Crystal  Symmetry  System  Method  r2SCAN electron-phonon resistivity at 300 K, SOC-corrected where applicable [μΩ cm]  Electron MFP at 300 K (r²SCAN, incl. SOC correction if any) [nm]
Co2ScSi2  I4/mmm  spin-orbit: if heavy  phonons alone in r²SCAN, at 300 K  13.79  11.1
Ga2Tc4Nb3  I4/mmm  spin-orbit: if heavy  phonons alone in r²SCAN, at 300 K  16.05  14.0